Simulation summary

formula; space group; functional; remark; longitudinal acoustic velocity (polycrystalline average) [km/s]; transverse acoustic velocity vT in polycrystalline form [km/s]; θD^el [K]
monoclinic Rb₃Cr₃Te₅S; Cm; PBEsol; -; 3.530; 1.990; 216.8
Ba6Sr2CaZn3; Cmm2; PBEsol; doubtful: it relaxed to a cell whose proportions differ from the given one's by over 8%; 2.624; 1.595; 151.7
monoclinic Sc₆BiSb₂S₃; C2/m; PBEsol; -; 5.276; 3.008; 362.7
cubic MgScIrNi; F-43m; PET-OMat-S (machine-learned potential); -; 4.705; 2.365; 316.4